Computed values

We ran r2SCAN+rVV10 on Co2OBr2 in Fddd and found that its ΔH_f is -0.71 eV atom⁻¹. When (CO2)3(Cl2) in R-3c is calculated with r2SCAN meta-GGA, the computed E_gap is 3.06 eV.